compound	symmetry	case	theory	remark	result
orthorhombic CuAu₃Ba₂As₄	C222, no. 21	Li_Au defect (5-fold site), substituted fraction x = 1/9	DFT (r2SCAN)	-	lattice constant a 6.521 Å; lattice constant b 6.535 Å; lattice constant c 10.49 Å; mean distance from the doped site to its 5 nearest neighbours 2.599 Å; change in volume per atom -0.802 %
AlB2-type VB₂	P6/mmm, no. 191	-	WC	-	density of states within about 0.4 eV of the Fermi level 0.406 states/eV per atom
monoclinic K₂TeBr₄I₂(001) slab	C2/m, no. 12	t_film = 6.4 Å	DFT (r2SCAN)	-	electron affinity 3.95 eV
monoclinic Al₆WNb(010) slab	C2/m, no. 12	t_film = 7.7 Å	AM05	-	work function 4.15 eV
cubic CuSbF₆	Fm-3m, no. 225	neutral Cuᵢ defect, 32 atoms per supercell, pure elements as reference	DFT (r2SCAN)	-	defect formation energy 2.25 eV
orthorhombic ordered Ta₀.₅Nb₀.₅MoCo₅Al	Imm2, no. 44	-	DFT (LDA)	-	density of states within about 0.4 eV of the Fermi level 0.879 states/eV per atom
cubic NiUSrBaO₆	F-43m, no. 216	-	hybrid DFT (HSE06)	doubtful	hole mass (harmonic mean over directions) 1.175 m_e; highest zone-centre vibration of the computed cell 791.6 cm⁻¹
MoReS2Te2	Imm2	neutral Te-on-S antisite (next to 2 Mo and 1 Re), 24-atom cell, from the pure elements	DFT (r2SCAN)	-	defect formation energy 1.29 eV
orthorhombic NiRuSi	Pnma, no. 62	-	DFT-PBEsol	-	transverse speed of sound in a polycrystal 3.382 km/s; elastic Debye temperature 496.4 K
TiAl2	C2/m	Cd substituting for Ti, 1 in 18	hybrid DFT (HSE06)	-	density of states within about 0.4 eV of the Fermi level 0.337 states/eV per atom
tetragonal Nb₈Ta(100) slab	I4/mmm, no. 139	t_film = 9.8 Å	DFT-PBEsol	-	density of states within about 0.2 eV of the Fermi level 0.953 states/eV per atom
hexagonal GaBa	P6₃/mmc, no. 194	neutral Ga_Ba defect, 24 atoms/cell	optB88-vdW	doubtful	density of states within about 0.4 eV of the Fermi level 0.788 states/eV per atom
tetragonal W₅Nb₂Ta	I4/mmm, no. 139	neutral Vac_Nb defect, 32 atoms per supercell, pure elements as reference	r2SCAN+SOC	doubtful: it includes the strain energy of another functional's geometry	defect formation energy 5.18 eV
hexagonal Bi₅TiLa₃	P6₃/mcm, no. 193	Sc_La defect, substituted fraction x = 1/12	DFT (LDA)	doubtful: it includes the strain energy of another functional's geometry	substitution energy 1.24 eV
orthorhombic HfUCsTe₅	Pmma, no. 51	-	hybrid DFT (HSE06)	-	density of states within about 0.4 eV of the Fermi level 0.197 states/eV per atom; spin polarisation near the Fermi level 11.39 %; largest spin moment on one atom 2.005 μB
hexagonal RhTiAs(10-10) slab	P-62m, no. 189	t_film = 5.6 Å	PBEsol+DMFT	-	largest lasting moment of a d shell in the paramagnet 0.369 μB; largest instantaneous moment of a d shell 1.623 μB; mass enhancement of the quasiparticles 1.280